| crystal | symmetry | method | remark | energy of mixing from KGaS2 and CsGaS2 in the I4/mcm structure [meV/atom] |
|---|---|---|---|---|
| tetragonal Ga2KCsS4 | I422 | optB88-vdW | doubtful: it includes the strain energy of another functional's geometry | 11.48 |